{"formula": "atomic C coadsorbed with 4.0 preadsorbed I atoms per nm² on Rh(111)", "case": "A = 1.01 nm²", "xc": "RPBE//rev-vdW-DF2", "remark": "the same calculation in rev-vdW-DF2 missed its lab check on clean surfaces", "formation energy (reference species: CH4(g), H2(g)) [eV]": 2.23, "E_ads − E_ads(clean surface), positive if weaker [eV]": 0.46}